First-principles data

* Cs6Sn2Bi3Sb3 (P1): DFT (r2SCAN) electronic DOS in a window of about ±0.4 eV centered on the Fermi energy 0.142 states/eV per atom, E_mix (ref. Cs3SnSb3 and Cs3SnBi3, both Cm) 4.61 meV/atom